Simulation summary

α-cristobalite SiO2(101) with 4.9 single silanols per nm², reaction O-H* + Ta(NtBu)(NMe2)3 → O-Ta(NtBu)(NMe2)2* + HNMe2 (first ligand exchange), 1.63 nm² cell
functional: HSE06-D3(BJ)//r2SCAN+rVV10
remark: r2SCAN+rVV10 missed its lab check on barriers; a barrierless path may exist; a lower path may exist
activation barrier (from the adsorbed state): 0.13 eV
transition-state energy (relative to the separated reactants): -1.11 eV
reverse barrier (from the adsorbed products): 1.30 eV
overall barrier (largest rise from any state to a later one, desorption included): 0.86 eV